DFT results

| formula | case | method | remark | result |
|---|---|---|---|---|
| a free-standing (-101) film of 5 cation layers cut from monoclinic (P21/c) ZrO2 | bare | HSE06 on r²SCAN+rVV10 geometries | this method missed its lab check; the k-mesh can miss a band edge | depth of the bulk valence band maximum below the average of the two surface vacuum levels 7.59 eV |
| isolated slab with 6 metal-atom layers built from bulk P21/c HfO₂ in the (010) orientation | 1 O replaced by 2 Cl apiece on each surface per 26 Å² cell | r²SCAN+rVV10 | the same calculation in HSE06 missed its lab check; the k-mesh can miss a band edge | depth of the bulk valence band maximum below the average of the two surface vacuum levels 8.61 eV |
| isolated slab with 6 metal-atom layers built from bulk P42/nmc Hf₀.₅Zr₀.₅O₂ in the (110) orientation | indexed with a = 3.6 Å, b = 3.6 Å, c = 5.2 Å, alternating Hf/Zr layers, no adsorbates | r²SCAN+rVV10 | not checked against measurements; it may have no barrier to the lower form; only metastable; the k-mesh can miss a band edge | average ionization potential of the two surfaces 7.44 eV; E_vac − E_CBM averaged over both faces 3.66 eV; calculated bandgap (counting any surface states) 3.77 eV |
| a free-standing (110) film of 9 cation layers cut from rock salt (Fm-3m) MgO | bare | HSE06 on r²SCAN+rVV10 geometries | not checked against measurements; the k-mesh can miss a band edge | average ionization potential of the two surfaces 5.49 eV; E_vac − E_CBM averaged over both faces 1.96 eV; calculated bandgap (counting any surface states) 3.53 eV |
| free-standing (100) slab of polar orthorhombic (Pca21) HfO₂ with 6 cation layers | clean 1×2 slab, polar direction c, 1 V_O and 2 substitutional La on Hf sites per 51 Å² cell, dopants in cation layer 1 (surface) | one-shot HSE06 on r²SCAN+rVV10 orbitals and geometries | not checked against measurements; the doped film is only metastable; the k-mesh can miss a band edge | ionisation potential of the dopant-side surface 6.34 eV; far-side ionization potential (IP) 8.45 eV; electron affinity (E_vac − EC), near-dopant face 1.62 eV; electron affinity Eea of the film face away from the dopants 3.73 eV; calculated bandgap (counting any surface states) 4.72 eV |
| a free-standing (001) film of 6 cation layers cut from polar orthorhombic (Pca21) HfO2 | polar axis c, 1×2 cell, with 2 × (OH⁻ added on the positive face and H⁺ added on the negative face), doped with 1 Ta for Hf and 1 N for O per 52 Å² cell, dopants in the outermost cation layer at the polarization's negative face | r²SCAN+rVV10 | not checked against measurements; includes a lasting rearrangement of the host; sensitive to the arrangement of H; the k-mesh can miss a band edge | ionization energy at the positive polar face 6.86 eV; ionization energy of the negative polar surface 7.28 eV; electron affinity of the positive polar surface 2.40 eV; electron affinity (EA) on the face with negative polarisation charge 2.83 eV; calculated bandgap (counting any surface states) 4.45 eV |
| 2-cation-layer brookite TiO₂(210) slab in vacuum | Miller indices referred to a 9.2 × 5.4 × 5.1 Å cell, clean surface | one-shot HSE06 on r²SCAN+rVV10 orbitals and geometries | this method missed its lab check; the k-mesh can miss a band edge | depth of the bulk valence band maximum below the average of the two surface vacuum levels 7.97 eV |
| free-standing (100) film of 3 cation layers cut from body-centred tetragonal (P42/mnm) ZnO | Miller indices referred to a 5.5 × 5.5 × 3.3 Å cell, clean surface | r²SCAN+rVV10 | the same calculation in HSE06 missed its lab check; the k-mesh can miss a band edge | depth of the bulk valence band maximum below the average of the two surface vacuum levels 5.99 eV |